LDA run on Ir2PbB2 (I4/mmm), at the lattice parameters of Ir2GaB2 finished: electronic density of states near the Fermi level (within about 0.2 eV) = 0.368 states/eV per atom
vdW-DF2 run on Ir3Co (C2/m), 120° spin spiral (remark: doubtful) finished: energy referenced to the solution from a parallel initial spin alignment = 30.96 meV per Co atom
r²SCAN run on Pt2Sn3 (P63/mmc) finished: electronic density of states near the Fermi level (within about 0.2 eV) = 0.309 states/eV per atom
GGA-PBEsol run on Pt3Tl2SeS (R3m) (remark: without LO-TO splitting) finished: ω_max(Γ) = 344 cm⁻¹
SevenNet-l3i5 (machine-learned potential) run on TaRu4NiAl2 (R-3m) finished: C44 = 47.12 GPa, ν (Hill average) = 0.378, longitudinal sound velocity v_l (polycrystalline) = 5.431 km/s, v_t (polycrystal) = 2.408 km/s, elastic Debye temperature θ_D = 335.7 K
GGA-PBEsol run on BaWO4 (I41/amd) finished: G_H = 15.30 GPa, Young's modulus (Voigt–Reuss–Hill average) = 42.18 GPa, C11 = 103.1 GPa, C12 = 20.71 GPa, C13 = 35.87 GPa
vdW-DF-cx run on PdSBr (C2/m), -1.5% biaxial strain in the (001) plane finished: elastic strain energy = 2.831 meV per atom, average in-plane stress (σ_xx + σ_yy)/2 (tensile > 0) = -1.439 GPa
GGA-PBEsol run on Sr2Sc2O5 (P4/mmm), -3% uniaxial strain along [100], other dimensions held finished: elastic strain energy = 7.176 meV per atom, uniaxial stress (tension positive) = -5.115 GPa
M06-SX run on BaIrPtO6 (P312) finished: theoretical VBM–CBM gap = 1.46 eV
r2SCAN+D3(BJ) run on Hf2PtTe6 (R-3) finished: bulk modulus K = 26 GPa
WC run on V4InAlC2 (P-6m2) finished: electronic density of states near the Fermi level (within about 0.2 eV) = 0.615 states/eV per atom
SevenNet-0 (machine-learned potential) run on ZnHgSb (P63mc) finished: ΔH_f = 0.08 eV/atom
GGA-PBEsol run on KAgPtF6 (P312), +2% (0001) biaxial strain finished: optical transition energy (median) = 6.883 eV, elastic strain energy = 2.536 meV per atom, average in-plane stress (σ_xx + σ_yy)/2 (tensile > 0) = 1.239 GPa
HSE run on Ba3Sn2O7 (Cmmm), -2.4% biaxial strain in the (100) plane finished: unit-cell edge length a = 4.178 Å, lattice constant b = 22.30 Å, c-axis lattice parameter = 3.975 Å, ρ = 6.827 g/cm3, mean nearest-neighbour distance = 2.230 Å, min. Ba–1NN distance = 2.783 Å
vdW-DF-cx run on IrPtPd4Au2 (I4/mmm) (remark: doubtful: the average over energy may be far from the value at the Fermi level itself, and can even change the other way) finished: electronic density of states near the Fermi level (within about 0.2 eV) = 1.317 states/eV per atom
HSE03 run on Ti2NbSiGe5 (C2) finished: average volume per atom = 15.5 Å³ per atom